formula & case & theory & remark & electronic reaction energy [eV] & reaction free energy with each gas at 1 bar (200 °C) [eV] & reaction free energy with each gas at 1 bar (300 °C) [eV] & reaction free energy with each gas at 1 bar (400 °C) [eV] \\
\hline
the reaction MoO2(acac)2(g) + 4 HCHO(g) → Mo(s) + 2 C2H2(g) + 10 CO(g) + 9 H2(g) & acac: acetylacetonate & rev-vdW-DF2 & this method missed its lab check, putting depositions too far uphill & 16.90 & 3.88 & 1.65 & -0.60 \\